{"compound": "TaNb3C2N2", "space_group": "Pmm2", "method": "PET-OMat-S (machine-learned potential)", "formation energy [eV/atom]": -0.73}
{"compound": "ordered Si0.5Sn0.5", "space_group": "P1", "system": "neutral interstitial Si (Si_i), 24-atom host supercell", "method": "DFT (PBEsol)", "largest shift of a host atom [Å]": 1.542}
{"compound": "ScSb3Se2Te4", "space_group": "Pm", "system": "freestanding sheet, number of layers: 1", "method": "PBE+D3(BJ)", "remark": "doubtful", "ionization energy [eV]": 5.25}
{"compound": "Mn2NiPd3Ge3", "space_group": "Amm2", "method": "AM05", "remark": "doubtful: the cell and its end members may not have kept one structure", "energy of mixing from MnPdGe and NiPdGe in the P-62m structure [meV/atom]": 29.11}
{"compound": "InGa2Al2Sb4As", "space_group": "Cm", "method": "AM05", "remark": "doubtful: it includes the strain energy of another functional's geometry", "energy of mixing from InGa2Al2Sb5 and InGa2Al2As5 in the Cm structure [meV/atom]": 18.85}
{"compound": "RhIr3O8", "space_group": "Cmmm", "system": "Cl-for-O substitution (Cl_O) (site 2 of 3), 1 of 16 replaced", "method": "DFT (PBEsol)", "density of states within about 0.4 eV of the Fermi level [states/eV per atom]": 0.493}
{"compound": "Li2MnO2", "space_group": "P-3m1", "method": "PW91", "remark": "doubtful: it includes the strain energy of another functional's geometry", "formation energy [eV/atom]": -1.73}
{"compound": "Sn3SSe5", "space_group": "P3m1", "system": "neutral S vacancy, 36-atom cell, from the pure elements", "method": "DFT (LDA)", "formation energy [eV]": 1.46}
{"compound": "ordered Sn0.75Si0.25O2", "space_group": "Immm", "system": "neutral Sn vacancy (V_Sn) (site 2 of 2), 36-atom host supercell", "method": "DFT (PBEsol)", "net spin moment of the cell [μB]": 3.929, "largest spin moment on one atom [μB]": 0.569}
{"compound": "PbHgS2", "space_group": "R3m", "method": "HSE06@PBE", "computed smallest direct gap [eV]": 1.654}
{"compound": "vulcanite (CuTe)", "space_group": "Pmmn", "system": "freestanding sheet, 2-layer-thick film", "method": "PBE+D3", "density of states within about 0.2 eV of the Fermi level [states/eV per atom]": 0.371}
{"compound": "cristobalite-type GeO2(100) slab", "space_group": "P41212", "system": "film thickness 9.9 Å", "method": "DFT (PBEsol)", "ionization energy [eV]": 8.32}
{"compound": "rock-salt BaSe(110) slab", "system": "film thickness 18.9 Å", "method": "PBE+D4", "electron affinity [eV]": 2.24, "measured": "BaSe (cubic, Fm-3m): electron affinity = 0.95 eV (298 K)"}
{"compound": "IrPtGeSi", "space_group": "Pmn21", "method": "DFT (PBEsol)", "density of states within about 0.2 eV of the Fermi level [states/eV per atom]": 0.141}
{"compound": "L10 FeNi", "space_group": "P4/mmm", "system": "(110) surface, 8.7 Å film", "method": "AM05", "net magnetic moment [μB/atom]": 1.68}
{"compound": "ordered Na2S0.5Se0.5(101) slab", "space_group": "P4/mmm", "system": "film thickness 3.8 Å", "method": "PBE+D3(BJ)", "ionization energy [eV]": 3.95}
{"compound": "WZ GaAs(10-10) slab", "system": "film thickness 14.1 Å", "method": "HSE06@PBE", "computed smallest direct gap [eV]": 1.243, "measured": "bulk GaAs (F-43m): band gap = 1.4 eV (300 K)"}
{"compound": "Al3AsP2O12", "space_group": "C2", "method": "HSEsol", "computed band gap [eV]": 6.37}
{"compound": "Sn3GeS4Se4", "space_group": "P-3m1", "system": "neutral Kr interstitial, 36-atom cell, from the pure elements", "method": "DFT (LDA)", "remark": "doubtful: it includes the strain energy of another functional's geometry", "formation energy [eV]": 0.51}
{"compound": "EuSrAsI", "space_group": "R3m", "method": "PET-OMat-S (machine-learned potential)", "formation energy [eV/atom]": -1.49}
{"compound": "GaAlSb2", "space_group": "R3m", "system": "(11-20) surface, 4.4 Å film", "method": "DFT (PBE)", "ionization energy [eV]": 4.97}
{"compound": "Mg3P2(11-20) slab", "space_group": "P-3m1", "system": "film thickness 8.3 Å", "method": "DFT (PBEsol)", "surface energy [J/m2]": 0.94}
{"compound": "Ca2ZnCdO4", "space_group": "P-42m", "method": "DFT (PBE)", "mean electron effective mass [m_e]": 0.32}
{"compound": "MgZn4CdO6", "space_group": "Cm", "method": "SevenNet-0 (machine-learned potential)", "volume [Å³/atom]": 13.1}